Calculated properties

At the PBEsol level, an isolated Mg adatom on Rh(110) shows a distance to the nearest Rh atom (at the easiest hop's saddle) of 2.49 Å, a height above the clean surface's outermost atom (at the easiest hop's saddle) of 1.44 Å, a Bader charge (at the easiest hop's saddle) of 1.29 e and a magnitude of its Hirshfeld spin moment (at the easiest hop's saddle) of 0.00 μB.